First-principles data

With optB88-vdW//r²SCAN+rVV10, we obtain for MoCl5 adsorbed on a full inhibitor layer of isopropanol (bound by iPrOH → C3H7O* + ½ H2; 4.0 per nm²) on clean W(110) (1.48 nm² cell) (remark: not checked against measurements; the inhibitors move aside, over an unknown barrier) a molecular adsorption energy (negative if bound) of -4.17 eV. With r²SCAN+rVV10, we obtain for RuO4 adsorbed on a full inhibitor layer of hexanethiol (bound by HexSH → C6H13S* + ½ H2; 5.7 per nm²), less one molecule per cell, on clean Ru(0001) (1.57 nm² cell) (remark: not checked against measurements) a molecular adsorption energy (negative if bound) of -4.23 eV. With optB88-vdW//r²SCAN+rVV10, we obtain for HfCl4 adsorbed on a full inhibitor layer of trimethoxy(propyl)silane (bound by Si(nPr)(OMe)3 + H* → SiC5H13O2* + CH4O; 2.5 per nm²), less one molecule per cell, on amorphous HfO2 with 6.7 OH per nm² (1.19 nm² cell) (remark: not checked against measurements; includes a rearrangement of the surface; one patch of a glass that a learned potential made) a molecular adsorption energy (negative if bound) of -1.79 eV. With optB88-vdW//r²SCAN+rVV10, we obtain for tetrakis(dimethylamido)hafnium adsorbed on a full inhibitor layer of CF3COOH (bound by CF3COOH → C2O2F3* + ½ H2; 6.1 per nm²), less one molecule per cell, on bare Cu(111) (1.48 nm² cell) (remark: not checked against measurements) a molecular adsorption energy (negative if bound) of -1.37 eV. With rev-vdW-DF2//r²SCAN+rVV10, we obtain for aniline adsorbed on amorphous TiO2 with 4.1 OH per nm² (1.46 nm² cell) (remark: not checked against measurements; one patch of a glass that a learned potential made) a molecular adsorption energy (negative if bound) of -1.12 eV. Calculations on bis(tert-butylimido)bis(dimethylamido)molybdenum adsorbed on a full inhibitor layer of aniline (bound by aniline → C6H6N* + ½ H2; 2.6 per nm²), less one molecule per cell, on clean Mo(110) (1.54 nm² cell) with optB88-vdW//r²SCAN+rVV10 (remark: not checked against measurements) yield a molecular adsorption energy (negative if bound) of -1.21 eV. Calculations on SiH3(NSi2H6) adsorbed on a-SiO₂ slab with 4.1 surface OH per nm² (1.45 nm² cell) with rev-vdW-DF2//r²SCAN+rVV10 (remark: not checked against measurements; one patch of a glass that a learned potential made; the slab has a lower form) yield a molecular adsorption energy (negative if bound) of -0.66 eV. Calculations on bis(ethylcyclopentadienyl)ruthenium adsorbed on a full inhibitor layer of aniline (bound by aniline + OH* → C6H6N* + H2O; 4.2 per nm²) on Cu₂O(100) model of the Cu native oxide, with 5.6 bridging OH sites per nm² (1.43 nm² cell) with HSE06-D3(BJ)//r²SCAN+rVV10 (remark: not checked against measurements) yield a molecular adsorption energy (negative if bound) of -0.74 eV. With optB88-vdW//r²SCAN+rVV10, we obtain for Mo(C6H6)2 adsorbed on a full inhibitor layer of acetic acid (bound by AcOH → C2H3O2* + ½ H2; 5.6 per nm²), less one molecule per cell, on TiN (100), bare (1.78 nm² cell) (remark: not checked against measurements; a structure isn't fully relaxed) a molecular adsorption energy (negative if bound) of -1.20 eV. Calculations on Mo(CO)6 adsorbed on a full inhibitor layer of benzenethiol (bound by PhSH + OH* → C6H5S* + H2O; 2.7 per nm²), less one molecule per cell, on a-Al₂O₃ slab with 7.2 surface OH per nm² (1.11 nm² cell) with HSE06-D3(BJ)//r²SCAN+rVV10 (remark: not checked against measurements; a better pose may have been missed; one patch of a glass that a learned potential made; the slab has a lower form) yield a molecular adsorption energy (negative if bound) of -0.73 eV. Calculations on tetrakis(dimethylamido)titanium adsorbed on a full inhibitor layer of acetylacetone (enol) (bound by Hacac + NH2* → C5H7O2* + NH3; 3.4 per nm²), less one molecule per cell, on a-Si₃N₄ slab terminated by NH₂ (4.3 nm⁻²) and NH (4.3 nm⁻²) (1.16 nm² cell) with ωB97M-V//r²SCAN+rVV10 (remark: not checked against measurements; one patch of a glass that a learned potential made; the slab has a lower form) yield a molecular adsorption energy (negative if bound) of -0.64 eV. With r²SCAN+rVV10, we obtain for GeH4 adsorbed on bare Si0.5Ge0.5(100), with buckled dimers (p(2×2)) (1.22 nm² cell) (remark: not checked against measurements; one random arrangement of the alloy) a molecular adsorption energy (negative if bound) of -0.49 eV. With optB88-vdW//r²SCAN+rVV10, we obtain for aniline adsorbed on clean Co(0001) (0.84 nm² cell) (remark: not checked against measurements) a molecular adsorption energy (negative if bound) of -1.62 eV. Calculations on HfCl4 adsorbed on a full inhibitor layer of (dimethylamino)trimethylsilane (bound by SiMe3(NMe2) + H* → SiC3H9* + C2H7N; 2.7 per nm²) on amorphous MoO₃, OH coverage 4.1 nm⁻² (native MoOx model) (1.46 nm² cell) with ωB97M-V//r²SCAN+rVV10 (remark: not checked against measurements; one patch of a glass that a learned potential made) yield a molecular adsorption energy (negative if bound) of -1.10 eV. Calculations on bis(ethylcyclopentadienyl)ruthenium adsorbed on a full inhibitor layer of acetic acid (bound by AcOH + OH* → C2H3O2* + H2O; 3.4 per nm²) on amorphous WO₃ with 4.1 × 10¹⁴ OH/cm² (model of W native oxide) (1.46 nm² cell) with r²SCAN+rVV10 (remark: not checked against measurements; may be too low, as electrons probably enter the slab's coarsely sampled conduction band; one patch of a glass that a learned potential made) yield a molecular adsorption energy (negative if bound) of -0.90 eV. With r²SCAN+rVV10, we obtain for HfCl4 adsorbed on Si(100)-(2×1):Cl with one Cl per dimer atom (1.18 nm² cell) (remark: not checked against measurements) a molecular adsorption energy (negative if bound) of -0.33 eV. Calculations on bis(cyclopentadienyl)ruthenium adsorbed on clean C54-TiSi₂(001) (1.57 nm² cell) with optB88-vdW//r²SCAN+rVV10 (remark: not checked against measurements; includes a rearrangement of the surface; the adsorbed molecule has a nearly broken bond; the slab has a lower form) yield a molecular adsorption energy (negative if bound) of -2.21 eV. Calculations on RuO4 adsorbed on amorphous Ta2O5 with 4.7 OH per nm² (1.27 nm² cell) with r²SCAN+rVV10 (remark: not checked against measurements; one patch of a glass that a learned potential made; the slab has a lower form) yield a molecular adsorption energy (negative if bound) of -0.76 eV. Calculations on bis(2,4-dimethylpentadienyl)ruthenium adsorbed on AlN(0001) surface terminated by NH₂ on three quarters of the top Al and by NH₃ on the remaining quarter (1.00 nm² cell) with rev-vdW-DF2//r²SCAN+rVV10 (remark: not checked against measurements; the polar slab has an unscreened field) yield a molecular adsorption energy (negative if bound) of -0.61 eV. With optB88-vdW//r²SCAN+rVV10, we obtain for tetrakis(dimethylamido)molybdenum adsorbed on clean Pt(111) (1.07 nm² cell) (remark: not checked against measurements; its electronic state is in doubt) a molecular adsorption energy (negative if bound) of -3.67 eV. With optB88-vdW//r²SCAN+rVV10, we obtain for tricarbonyl(trimethylenemethane)ruthenium adsorbed on a full inhibitor layer of bis(dimethylamino)dimethylsilane (bound by SiMe2(NMe2)2 + H* → SiC4H12N* + C2H7N; 2.3 per nm²), less one molecule per cell, on hydroxylated (1̄11) surface of monoclinic ZrO₂, with 4.5 bridging OH groups per nm² (1.33 nm² cell) (remark: not checked against measurements) a molecular adsorption energy (negative if bound) of -1.12 eV.